Within r2SCAN meta-GGA, Sr2In3N2 (P2/m, No. 10) is found to have a mass per unit volume of 6.16 g/cm³, an E_compound − E_competing phases of 40 meV atom⁻¹, an atomisation energy per atom of 3.44 eV/atom and an electronic density of states at the Fermi level N(E_F) of 0.10 per eV per atom. YMnNi2Ge2 (P-3m1) was studied in r2SCAN meta-GGA, where its mass per unit volume equals 7.17 g/cm³, its E_compound − E_competing phases equals -41 meV atom⁻¹, its atomisation energy per atom equals 4.73 eV/atom and its electronic density of states at the Fermi level N(E_F) equals 0.38 per eV per atom. HgCd2BeTe4 (P21, No. 4) was studied in r2SCAN+rVV10, where its mass per unit volume equals 6.32 g/cm³, its E_compound − E_competing phases equals 26 meV atom⁻¹ and its atomisation energy per atom equals 2.55 eV/atom. Within r2SCAN+rVV10, Pd2Se3 (R-3) (no spin) is found to have a mass per unit volume of 7.34 g/cm³, an atomisation energy per atom of 3.70 eV/atom and an electronic density of states at the Fermi level N(E_F) of 0.538 per eV per atom. Within r2SCAN meta-GGA, ScFe (Pmc21, No. 26) is found to have a mass per unit volume of 4.88 g/cm³, an E_compound − E_competing phases of 38 meV atom⁻¹, an atomisation energy per atom of 4.43 eV/atom and an electronic density of states at the Fermi level N(E_F) of 0.63 per eV per atom. K2AuBi (Cmcm) was studied in r2SCAN+rVV10, where its mass per unit volume equals 5.84 g/cm³, its E_compound − E_competing phases equals -24 meV atom⁻¹ and its atomisation energy per atom equals 2.53 eV/atom. Mn2VO5 (C2/c, No. 15) was studied in r2SCAN+U, where its mass per unit volume equals 4.06 g/cm³ and its E_compound − E_competing phases equals 35 meV atom⁻¹. LaNiB (P-1, No. 2) was studied in r2SCAN meta-GGA, where its mass per unit volume equals 6.86 g/cm³, its E_compound − E_competing phases equals 96 meV atom⁻¹, its atomisation energy per atom equals 5.26 eV/atom and its electronic density of states at the Fermi level N(E_F) equals 0.65 per eV per atom. PbSnSe3 (Pnma, No. 62) was studied in r2SCAN+rVV10, where its mass per unit volume equals 7.09 g/cm³, its E_compound − E_competing phases equals 110 meV atom⁻¹ and its atomisation energy per atom equals 3.36 eV/atom. Ba2HfNbTe6 (P2/m) was studied in r2SCAN meta-GGA, where its mass per unit volume equals 6.16 g/cm³, its E_compound − E_competing phases equals 108 meV atom⁻¹, its atomisation energy per atom equals 4.25 eV/atom and its electronic density of states at the Fermi level N(E_F) equals 0.44 per eV per atom. Within r2SCAN meta-GGA, Zr3Ta3Si2B (P-62m, No. 189) is found to have a mass per unit volume of 9.62 g/cm³, an E_compound − E_competing phases of 87 meV atom⁻¹, an atomisation energy per atom of 6.93 eV/atom and an electronic density of states at the Fermi level N(E_F) of 0.47 per eV per atom. Pd2InSb (Pmn21) was studied in r2SCAN meta-GGA, where its mass per unit volume equals 9.56 g/cm³, its E_compound − E_competing phases equals 11 meV atom⁻¹, its atomisation energy per atom equals 3.79 eV/atom and its electronic density of states at the Fermi level N(E_F) equals 0.27 per eV per atom.